First-principles data

- V8Ge2C3N3 (P-3m1, no. 164): r2SCAN D(EF) 0.51 per eV per atom